Calculated properties

K2NiF4-type Sr<sub>2</sub>TiO<sub>4</sub>
functional: G₀W₀@r²SCAN, before the exciton
calculated band gap by G0W0, before the exciton: 4.01 eV

YRh3B2 (space group P6/mmm)
functional: r2SCAN meta-GGA
net moment: 0.00 μB/atom

(001) Cd<sub>5</sub>OS<sub>4</sub> surface (space group P2<sub>1</sub>)
functional: r²SCAN+rVV10
ionization energy: 6.53 eV

Mg2SeS (space group P-4m2), (112) surface
functional: r2SCAN meta-GGA
surface energy: 0.59 J/m2

GaSiO3 (space group P-31m)
functional: r²SCAN+rVV10
calculated band gap: 4.63 eV

CsLiZnTe2 (space group I-4m2)
functional: r²SCAN+rVV10
shear modulus: 16 GPa
Young's modulus: 40 GPa

GdB (space group R-3m)
functional: r2SCAN meta-GGA
energy of formation: -0.39 eV/atom

GaCrTeO<sub>6</sub> (space group P4<sub>2</sub>nm)
functional: the RPA on the spins' coupling (on r²SCAN+U's orbitals)
remark: too small to rank the orders
lead of parallel spins by the RPA: -1 meV per magnetic atom

La<sub>2</sub>NiGa (space group P2<sub>1</sub>/m)
functional: r2SCAN meta-GGA
density: 6.74 g/cm³
energy above competing phases: 14 meV/atom
cohesive energy: 4.31 eV/atom
states at Fermi level: 0.85 per eV per atom

YGaTe<sub>3</sub> (space group Cmc2<sub>1</sub>)
functional: r²SCAN+rVV10
density: 5.29 g/cm³
energy above competing phases: 40 meV/atom
cohesive energy: 3.97 eV/atom

CuMnP2Se6 (space group C2)
functional: r²SCAN+rVV10
net moment: 0.40 μB/atom

Sr5Ti5O13 (space group P-1)
functional: r2SCAN meta-GGA
volume: 13.1 Å³/atom

Cs<sub>2</sub>MnS<sub>2</sub> (space group Ibam)
functional: HSE06 hybrid DFT
calculated band gap: 3.40 eV

Mg2B2O5 (space group P21/c)
functional: derived from r²SCAN and from diffusion Monte Carlo on cohesion (with LDA's fixed nodes)
cohesive energy per volume by diffusion Monte Carlo: 0.642 eV/Å³

ordered CaTe<sub>0.2</sub>S<sub>0.8</sub> (space group I4/mmm)
functional: derived from diffusion Monte Carlo on cohesion (with LDA's fixed nodes) and from the RPA on formation and cohesion (on r²SCAN's orbitals)
shortfall of the RPA's cohesive energy: 0.20 eV per atom

MgMnTi<sub>2</sub>O<sub>6</sub> (space group R3)
functional: r²SCAN+U
energy of formation: -3.04 eV/atom

Ti8ON7 (space group Fm-3m)
functional: r2SCAN meta-GGA
energy of formation: -2.05 eV/atom

(11-20) Sc<sub>3</sub>OsCu<sub>2</sub> surface (space group P-3m1)
functional: r2SCAN meta-GGA
surface energy: 1.58 J/m2

Ba<sub>2</sub>PaBi<sub>3</sub> (space group C2/m)
functional: r2SCAN meta-GGA
energy of formation: -0.89 eV/atom

Cs2NaSb (space group Cmcm)
functional: AFQMC on cohesion (with the RPA's size correction)
cohesive energy by AFQMC: 1.85 eV per atom
share of the cohesive energy that comes from correlation: 57 %

ScGaO<sub>3</sub> (space group C2/m)
functional: HSE06 hybrid DFT
calculated band gap: 5.33 eV

MgCdSi2P4 (space group I-4)
functional: the RPA on the volume (on r²SCAN's orbitals)
volume by the RPA: 20.88 Å³ per atom

(0001) SnSiTe<sub>3</sub> surface (space group P-31m)
functional: r2SCAN meta-GGA
surface energy: 0.05 J/m2

ScBC (space group P63/mmc)
functional: r2SCAN meta-GGA
density: 4.20 g/cm³
energy above competing phases: 45 meV/atom
cohesive energy: 6.60 eV/atom
states at Fermi level: 0.12 per eV per atom

ordered Mg<sub>0.25</sub>Cd<sub>0.75</sub>Te (space group Amm2)
functional: G₀W₀@r²SCAN, before the exciton
calculated band gap by G0W0, before the exciton: 2.13 eV

NiZn<sub>3</sub> (space group I4/mmm)
functional: r2SCAN meta-GGA
density: 8.42 g/cm³
energy above competing phases: 33 meV/atom
cohesive energy: 2.44 eV/atom
states at Fermi level: 0.26 per eV per atom

NaMn<sub>3</sub>Se<sub>6</sub> (space group P-3m1)
functional: r²SCAN+rVV10
energy of formation: -0.80 eV/atom

Mg<sub>2</sub>TeO<sub>5</sub> (space group C2/c)
functional: r2SCAN meta-GGA
electronic permittivity by r2SCAN: 3.29

UNbC2 (space group R-3m), no spin
functional: r2SCAN meta-GGA
density: 11.44 g/cm³
cohesive energy: 7.30 eV/atom
states at Fermi level: 0.857 per eV per atom

SrAlSiN<sub>3</sub> (space group Cc)
functional: r2SCAN meta-GGA
shear modulus: 102 GPa
Young's modulus: 255 GPa

Mn<sub>2</sub>AlCr<sub>3</sub>S<sub>8</sub> (space group R-3m)
functional: spin-polarised G₀W₀@HSE06
margin from the conduction edge up to the lowest empty d level by G0W0 from HSE06: 0.00 eV

MnCo<sub>2</sub>Ga<sub>4</sub> (space group P4/mmm)
functional: PBEsol+DMFT at 600 K with a fixed double counting
magnetic ions' share of the states at the poorer edge of the gap by DMFT, taken as 0 if there is no gap or a wide band sets it: 0.00 %